Simulation summary

Compound	Theory	Remark	Result
amorphous Si1O1.71N0.19 on 4H-SiC	DFT (r2SCAN)	a learned potential made the glass	density of the dielectric 2.292 g/cm³; insulator's high-frequency relative permittivity ε∞ 2.270
O-terminated diamond(110)–NiGe interface	r2SCAN with HSE06 band edges	this method failed its lab check	Schottky barrier to the conduction band 4.58 eV; Schottky barrier to the valence band 0.72 eV
film of P-31m PbSb2O6(11-20) on P4_2/mnm MnO2(101)	r2SCAN+rVV10	-	work of separation (WoS) 1.07 J m-2; minimum interfacial distance 1.89 Å; dipole-induced potential shift at the interface -0.16 eV
P2_13 PtAl(100) on top of Pnma BaCO3(101)	r2SCAN+rVV10 with HSE06 band edges	this method failed a lab check: a barrier's change between two metals on one substrate	Schottky barrier to the conduction band 2.35 eV; Schottky barrier to the valence band 3.92 eV
Si(111)–Er3Si5 interface, with C segregation	r2SCAN with HSE06 band edges	this method failed its lab check; 4f levels left out	Schottky barrier to the conduction band 0.24 eV; Schottky barrier to the valence band 0.88 eV
film of P6/mmm YCu5(11-21) on P-6m2 MoP(10-11)	r2SCAN+rVV10	-	work of separation (WoS) 3.48 J m-2; minimum interfacial distance 2.33 Å; Φ(YCu5) − Φ(MoP) -0.40 eV
AlN(0001)–ScPt interface	r2SCAN with HSE06 band edges	this method failed its lab check	Schottky barrier to the conduction band 2.55 eV; Schottky barrier to the valence band 3.06 eV
Fm-3m HfN(100) on P42/nmc HfO2(001)	r2SCAN+rVV10 with HSE06 band edges	this method failed a lab check: a barrier's change between two metals on one substrate	Schottky barrier to the conduction band 1.08 eV; Schottky barrier to the valence band 5.23 eV
Os(0001) on MoO2(010) (tugarinovite structure)	r2SCAN+rVV10	-	interfacial cleavage energy 2.12 J m-2; metal–substrate work of adhesion Wa (not exceeding 2σ_metal) 2.12 J m-2; Young's contact angle 115 deg; interface spacing 1.73 Å
Ag(001)/LiNbO3(11−20)	r2SCAN+rVV10	-	interface spacing 2.14 Å
AlN(0001)–PtCoO2 interface	DFT (r2SCAN)	-	interface energy E_int -3.57 J m-2
Pm-3m LaCd(110) on P63/mcm Zr5Ge3(10-10)	r2SCAN+rVV10	-	work of separation (WoS) 2.42 J m-2; minimum interfacial distance 2.80 Å; Φ(LaCd) − Φ(Zr5Ge3) -0.26 eV
film of Pt3Lu on a-ZrO2	r2SCAN with HSE06 band edges	a learned potential made the glass; doubtful	Schottky barrier to the valence band 3.319 eV
Fd-3m LaMg2(111) on Pm-3n Nb3Au(111)	r2SCAN+rVV10	-	work of separation (WoS) 2.71 J m-2; minimum interfacial distance 2.88 Å; Φ(LaMg2) − Φ(Nb3Au) -0.85 eV
film of F-43m AlSb(110) on P4_2/mmc PtS(100)	r2SCAN+rVV10	-	work of separation (WoS) 1.50 J m-2; minimum interfacial distance 2.31 Å; dipole-induced potential shift at the interface -0.08 eV
R-3m CuRhO2(01-12) on Fd-3m Si(100)	r2SCAN+rVV10 with HSE06 band edges	-	valence band offset Ev(CuRhO2) − Ev(Si) -0.66 eV; conduction band offset Ec(CuRhO2) − Ec(Si) 0.52 eV
P42/mnm CoF2(100) on P41212 TeO2(100)	r2SCAN+rVV10	-	work of separation (WoS) 0.31 J m-2; minimum interfacial distance 2.11 Å; dipole-induced potential shift at the interface 1.23 eV
Cmcm ZrSi(010) on top of C2/c SrGeO3(11-1)	r2SCAN+rVV10 with HSE06 band edges	this method failed a lab check: a barrier's change between two metals on one substrate	Schottky barrier to the conduction band 1.58 eV; Schottky barrier to the valence band 3.69 eV
InAlAs2(001)–Ni2Ge interface	DFT (r2SCAN)	-	interface energy E_int 0.81 J m-2
Fm-3m TiC(100) on F-43m InP(100)	r2SCAN+rVV10 with HSE06 band edges	this method failed a lab check: a barrier's change between two metals on one substrate	Schottky barrier to the conduction band 0.07 eV; Schottky barrier to the valence band 1.32 eV
Rh(111) on Ti-ended Ti2AlN(0001) (211 MAX structure)	r2SCAN+rVV10	-	interface spacing 2.15 Å
AgMg(110)/NbSi2(0001)	r2SCAN+rVV10	-	interfacial cleavage energy 2.19 J m-2; metal–substrate work of adhesion Wa (not exceeding 2σ_metal) 2.18 J m-2; Young's contact angle 0 deg; interface spacing 2.31 Å
SiGe(100)–ZrRuSi interface	DFT (r2SCAN)	-	interface energy E_int 0.80 J m-2
Ir(111)/LiF(001)	r2SCAN+rVV10	this method failed a lab check: a work of adhesion's change between two substrates	interfacial cleavage energy 0.43 J m-2; metal–substrate work of adhesion Wa (not exceeding 2σ_metal) 0.43 J m-2; Young's contact angle 149 deg